Computed values

[r²SCAN] FeMnCaSi2 [I-4m2, No. 119]: mean Bader charge (Ca) = 1.37 e, mean Bader charge (Mn) = 0.32 e, mean Bader charge (Fe) = -0.01 e, mean Bader charge (Si) = -0.84 e
[r²SCAN] InNi16Ca2 [R3m, No. 160]: mean Bader charge (Ca) = 1.36 e, mean Bader charge (Ni) = -0.20 e, mean Bader charge (In) = 0.54 e
[r²SCAN] BeIr2Gd2 [Immm, No. 71]: mean Bader charge (Gd) = 1.47 e, mean Bader charge (Ir) = -2.21 e, mean Bader charge (Be) = 1.47 e
[r²SCAN] Pt3Pd3B2 [Cmcm, No. 63]: mean Bader charge (Pd) = 0.01 e, mean Bader charge (Pt) = -0.32 e, mean Bader charge (B) = 0.47 e
[r²SCAN+rVV10] Sr3Ag4Sb4 [Immm]: mean Bader charge (Sr) = 1.40 e, mean Bader charge (Ag) = -0.21 e, mean Bader charge (Sb) = -0.84 e
[r²SCAN+rVV10] C20H6F8N6O6 [P-1, No. 2]: mean Bader charge (C) = 0.97 e, mean Bader charge (H) = 0.07 e, mean Bader charge (O) = -1.16 e, mean Bader charge (N) = -1.27 e, mean Bader charge (F) = -0.67 e
[r²SCAN+rVV10] C15H13F2NO4 [P-1, No. 2]: mean Bader charge (C) = 0.43 e, mean Bader charge (H) = 0.07 e, mean Bader charge (O) = -1.18 e, mean Bader charge (N) = -1.31 e, mean Bader charge (F) = -0.67 e
[r²SCAN] IrCuS2 [C2/m, No. 12]: mean Bader charge (Cu) = 0.52 e, mean Bader charge (Ir) = 0.56 e, mean Bader charge (S) = -0.54 e
[r²SCAN+rVV10] ordered K1.5Li0.5PuS3 [C2/m, No. 12]: mean Bader charge (K) = 0.80 e, mean Bader charge (Li) = 0.92 e, mean Bader charge (Pu) = 1.98 e, mean Bader charge (S) = -1.21 e
[r²SCAN] UCe3N6 [R-3, No. 148]: mean Bader charge (Ce) = 2.09 e, mean Bader charge (U) = 2.52 e, mean Bader charge (N) = -1.47 e
[r²SCAN] GaZnScLa [F-43m, No. 216]: mean Bader charge (La) = 1.14 e, mean Bader charge (Sc) = 1.40 e, mean Bader charge (Zn) = -1.03 e, mean Bader charge (Ga) = -1.51 e
[r²SCAN] Al3PdLa3Ge2 [P-62m, No. 189]: mean Bader charge (La) = 1.36 e, mean Bader charge (Pd) = -2.11 e, mean Bader charge (Al) = 0.44 e, mean Bader charge (Ge) = -1.65 e
[r²SCAN+rVV10] AuCs3HCl [P2_1/m, No. 11]: mean Bader charge (Cs) = 0.80 e, mean Bader charge (Au) = -0.79 e, mean Bader charge (H) = -0.75 e, mean Bader charge (Cl) = -0.85 e
[r²SCAN+rVV10] C8H10Br2Cl4N6O2Pd [P-1, No. 2]: mean Bader charge (Cl) = -0.56 e
[r²SCAN] AlGa4Cu [I4/mcm, No. 140]: mean Bader charge (Cu) = -0.71 e, mean Bader charge (Ga) = -0.10 e, mean Bader charge (Al) = 1.10 e
[r²SCAN+rVV10] C6H13Cl2CoN5O4 [P-1, No. 2]: mean Bader charge (Co) = 1.39 e, mean Bader charge (C) = 0.34 e, mean Bader charge (O) = -1.25 e, mean Bader charge (N) = -0.63 e, mean Bader charge (H) = 0.47 e, mean Bader charge (Cl) = -0.73 e